Task: estimate the DFT-PBEsol result for YAgF4 (P4/mmm).
Answer: elastic Debye temperature θD 323.9 K